Computed values

GaAl$_{5}$N$_{6}$ (P31m), Si dopant on a N site (site 2 of 3), 1 in 18 by PBEsol => net spin magnetization integrated over the cell 0.999 μ_B, maximum atom-resolved spin moment 0.210 μ_B
alpha-MoSi2 (I4/mmm), (001) surface, 7.8 Å film by PBE => WF 4.44 eV; vs lab value: MoSi2 (I4/mmm): work function 4.73 eV
VMoAs$_{2}$ (P$\bar{3}$m1) by LDA (remark: doubtful: it includes the strain energy of another functional's geometry) => formation energy from the elements -0.40 eV atom⁻¹
ZrSnS$_{2}$Se$_{2}$ (Cm), isolated sheet, 1 layer by PET-MAD-S 1.6 (machine-learned potential) (remark: doubtful: it includes the strain energy of another functional's geometry) => formation energy from the elements -1.02 eV atom⁻¹
Sn$_{2}$GeSiO$_{8}$ (Imm2) by PBEsol (remark: doubtful: it includes the strain energy of another functional's geometry) => formation energy from the elements -1.92 eV atom⁻¹
Ba2BiTaO6 (C2/m), (010) surface, 6.0 Å film by AM05 => electron affinity χ 1.75 eV
Mo (Im-3m) by PBE => density of states within about 0.2 eV of the Fermi energy 0.627 states/eV per atom, mean carrier speed at the Fermi energy 7.837 10⁵ m/s
Ta$_{4}$Nb$_{4}$C$_{5}$P$_{3}$ (Cm) by PBE => density of states within about 0.4 eV of the Fermi energy 0.656 states/eV per atom, mixing energy relative to TaNbP$_{2}$ and TaNbC$_{2}$ in the Pmm2 structure 197.2 meV per atom
MgSiN2 (P3m1), (11-20) surface, 9.3 Å film by PBEsol => electron affinity χ 3.00 eV
YSc$_{2}$InN$_{4}$ (I$\bar{4}$m2), S dopant on a N site (next to 1 In, 3 Sc and 2 Y), 1 in 16 by PET-OMat-S (machine-learned potential) => substitutional energy 0.93 eV
Co$_{2}$ZrSi$_{2}$ (I4/mmm) by revPBE (remark: doubtful: it includes the strain energy of another functional's geometry) => formation energy from the elements -0.75 eV atom⁻¹
CdMgAl2Ga2O8 (Imm2) by LDA => volume 10.3 Å³ per atom
ordered BaSe$_{1.5}$S$_{0.5}$ (P1) by PBE => bulk modulus B$_{0}$ 31 GPa
WMoVS$_{6}$ (Cm), isolated sheet, 1 layer by r2SCAN+D3(BJ) => avg. NN distance r$_{NN}$ 2.373 Å, vertical height h between the lowest and highest atoms 3.117 Å, unit-cell parameter a 3.178 Å, cell length b 16.55 Å
MgSn$_{2}$Br$_{6}$ (P$\bar{3}$1m) by PBEsol (remark: doubtful) => orientationally averaged electronic relative permittivity ε$_{r}$,∞ 5.512, static refractive index n(0) averaged over directions 2.348
PbI$_{2}$ (Cmce), isolated sheet, 1 layer by rev-vdW-DF2 => orientationally averaged effective hole mass (harmonic average) 1.179 m0